Calculated properties

| Formula | System | Functional | Remark | Result |
|---|---|---|---|---|
| rearranged form of bare β-Si3N4(0001) | one impact of a neutral 50 eV Ar atom, incident at 30° from the normal, on a line that passes 0.99 Å from N 1.7 Å below the top and 1.98 Å from Si 1.9 Å below the top, slab at 0 K, depths below the host's highest atom, negative above it | r2SCAN molecular dynamics | one trajectory, not a mean | depth of the impinging particle after 0.8 fs of simulation time -2.12 Å; depth of the impinging particle after 5 fs of simulation time -1.56 Å; depth of the impinging particle after 9.2 fs of simulation time -1.00 Å; depth of the impinging particle after 13.4 fs of simulation time -0.44 Å; depth of the impinging particle after 17.6 fs of simulation time 0.10 Å; depth of the impinging particle after 23.1 fs of simulation time 0.67 Å |
| bare W(100) | one impact of a neutral 25 eV He atom, incident along the normal, on a line that passes 1.63 Å from W at the top and 1.06 Å from W 1.5 Å below the top, slab at 0 K, depths below the host's highest atom, negative above it | r2SCAN molecular dynamics | the slab is thin for this impact; one trajectory, not a mean | depth of the impinging particle after 12.2 fs of simulation time 0.76 Å; depth of the impinging particle after 14.7 fs of simulation time 1.34 Å; depth of the impinging particle after 26.1 fs of simulation time 3.79 Å; depth of the impinging particle after 56.6 fs of simulation time 3.59 Å; depth of the impinging particle after 114 fs of simulation time 8.63 Å; depth of the impinging particle after 215 fs of simulation time 7.50 Å |
| α-quartz SiO2(0001) with 9.7 geminal silanols per nm² after substituting Cl for 6.3 OH per nm² | one impact of a neutral 50 eV Ar atom, incident along the normal, aimed at a point 0.1 Å from the highest Si atom, on a line that passes 1.97 Å from Cl 2.7 Å above the top and 1.32 Å from H 1.7 Å above the top, slab at 0 K, depths below the host's highest atom, negative above it | r2SCAN molecular dynamics | one trajectory, not a mean | depth of the impinging particle after 26.5 fs of simulation time -1.97 Å; depth of the impinging particle after 30.9 fs of simulation time -1.34 Å; depth of the impinging particle after 39.8 fs of simulation time -0.35 Å; depth of the impinging particle after 87.7 fs of simulation time -0.02 Å; depth of the impinging particle after 209 fs of simulation time -0.85 Å; depth of the impinging particle after 331 fs of simulation time -2.40 Å |
| self-supported h-BN sheet one atomic layer thick | one impact of a neutral 25 eV F atom, incident along the normal, aimed at a point 0.1 Å from the highest B atom, on a line that passes 0.10 Å from B at the top and 1.38 Å from N at the top, slab at 0 K, depths below the host's highest atom, negative above it | r2SCAN molecular dynamics | one trajectory, not a mean | depth of the impinging particle after 0.6 fs of simulation time -3.06 Å; depth of the impinging particle after 4.5 fs of simulation time -2.43 Å; depth of the impinging particle after 8.4 fs of simulation time -1.80 Å; depth of the impinging particle after 12.3 fs of simulation time -1.18 Å; depth of the impinging particle after 14.7 fs of simulation time -0.91 Å; depth of the impinging particle after 28.1 fs of simulation time -0.95 Å |
| (0001)-oriented 4H-SiC surface bearing one H per top Si atom | one impact of a neutral 25 eV Ar atom, incident along the normal, aimed at a point 0.1 Å from the highest Si atom, on a line that passes 0.10 Å from H 1.5 Å above the top and 0.10 Å from Si at the top, slab at 0 K, depths below the host's highest atom, negative above it | r2SCAN molecular dynamics | one trajectory, not a mean | depth of the impinging particle after 1.2 fs of simulation time -4.46 Å; depth of the impinging particle after 7.1 fs of simulation time -3.81 Å; depth of the impinging particle after 13 fs of simulation time -3.17 Å; depth of the impinging particle after 19 fs of simulation time -2.54 Å; depth of the impinging particle after 22.4 fs of simulation time -2.24 Å; depth of the impinging particle after 26.5 fs of simulation time -1.92 Å |
| Si(111), with one H on each top Si atom, after 5.2 exchanges per nm² of H for Br | one impact of a neutral 25 eV Ar atom, incident along the normal, aimed at a point 0.1 Å from the highest Si atom, on a line that passes 0.11 Å from H 1.5 Å above the top and 0.10 Å from Si at the top, slab at 0 K, depths below the host's highest atom, negative above it | r2SCAN molecular dynamics | one trajectory, not a mean | depth of the impinging particle after 1.2 fs of simulation time -4.43 Å; depth of the impinging particle after 7.1 fs of simulation time -3.78 Å; depth of the impinging particle after 13 fs of simulation time -3.14 Å; depth of the impinging particle after 19 fs of simulation time -2.52 Å; depth of the impinging particle after 22.1 fs of simulation time -2.23 Å; depth of the impinging particle after 26.5 fs of simulation time -1.89 Å |
| clean (100) surface of copper | one impact of a neutral 50 eV Ar atom, incident along the normal, on a line that passes 0.95 Å from Cu at the top and 1.75 Å from Cu at the top, slab at 0 K, depths below the host's highest atom, negative above it | r2SCAN molecular dynamics | one trajectory, not a mean | depth of the impinging particle after 0.8 fs of simulation time -3.87 Å; depth of the impinging particle after 5 fs of simulation time -3.22 Å; depth of the impinging particle after 9.2 fs of simulation time -2.57 Å; depth of the impinging particle after 13.4 fs of simulation time -1.92 Å; depth of the impinging particle after 17.7 fs of simulation time -1.27 Å; depth of the impinging particle after 21.7 fs of simulation time -0.78 Å |
| clean (100) surface of Si0.5Ge0.5 with a p(2×2) arrangement of buckled dimers | one impact of a neutral 15 eV Ar atom, incident along the normal, on a line that passes 0.80 Å from Ge at the top and 1.81 Å from Ge 1.5 Å below the top, slab at 0 K, depths below the host's highest atom, negative above it | r2SCAN molecular dynamics | one trajectory, not a mean | depth of the impinging particle after 51.5 fs of simulation time -0.88 Å; depth of the impinging particle after 64.9 fs of simulation time -0.74 Å; depth of the impinging particle after 91.4 fs of simulation time -0.54 Å; depth of the impinging particle after 123.9 fs of simulation time -0.73 Å; depth of the impinging particle after 174.9 fs of simulation time -2.25 Å; depth of the impinging particle after 204.9 fs of simulation time -3.32 Å |
| clean (110) surface of molybdenum | one impact of a neutral 50 eV Ar atom, incident along the normal, aimed at a point 0.1 Å from the highest Mo atom, on a line that passes 0.10 Å from Mo at the top and 1.47 Å from Mo 2.1 Å below the top, slab at 0 K, depths below the host's highest atom, negative above it | r2SCAN molecular dynamics | one trajectory, not a mean | depth of the impinging particle after 0.8 fs of simulation time -4.17 Å; depth of the impinging particle after 5 fs of simulation time -3.52 Å; depth of the impinging particle after 9.2 fs of simulation time -2.87 Å; depth of the impinging particle after 13.4 fs of simulation time -2.22 Å; depth of the impinging particle after 17.8 fs of simulation time -1.58 Å; depth of the impinging particle after 21.9 fs of simulation time -1.21 Å |
| bare (100)-oriented TiN surface | one impact of a neutral 5 eV H atom, incident along the normal, aimed at a point 0.1 Å from the highest Ti atom, on a line that passes 0.10 Å from Ti 0.2 Å below the top and 0.10 Å from N 2.2 Å below the top, slab at 0 K, depths below the host's highest atom, negative above it | r2SCAN molecular dynamics | one trajectory, not a mean; leaves out the loss to the electrons, which may be larger | depth of the impinging particle after 11 fs of simulation time -2.22 Å |
| reconstructed variant of F-bearing amorphous Al2O3 | one impact of a neutral 5 eV H atom, incident along the normal, aimed at a point 0.1 Å from the highest Al atom, on a line that passes 0.84 Å from F 1.3 Å above the top and 0.10 Å from Al at the top, slab at 0 K, depths below the host's highest atom, negative above it | r2SCAN molecular dynamics | one trajectory, not a mean; a learned potential made the glass | depth of the impinging particle after 12.2 fs of simulation time -1.15 Å; depth of the impinging particle after 14.7 fs of simulation time -1.25 Å; depth of the impinging particle after 19.2 fs of simulation time -1.62 Å; depth of the impinging particle after 23.8 fs of simulation time -2.16 Å; depth of the impinging particle after 26.1 fs of simulation time -2.51 Å; depth of the impinging particle after 30.5 fs of simulation time -3.23 Å |